Q: What does ωB97X-D3(BJ) give for the gas-phase oxidative addition Ru(CH3)Cp(CO) + SiH2Cl2 → Ru(SiH2Cl)(CH3)CpCl(CO)?
A: The Ru partial charge in the first reactant (Hirshfeld scheme) is 0.32 e, the length of the reacting Si–Cl bond in the second reactant is 2.04 Å, the Mayer bond order of the reacting Si-Cl bond in the second reactant is 1.18 and the Si Hirshfeld charge (reactant 2) is 0.35 e.